Computed values

* the reaction CHCCHC* → 2 CHC* on Ru(0001): rev-vdW-DF2 TS bond distance of the cleaving C–C bond 1.90 Å, magnitude of the TS imaginary frequency with the slab atoms held fixed 360 cm^-1, q_ads(TS), net Bader charge -1.25 e, zero-point energy correction to the forward activation energy -0.10 eV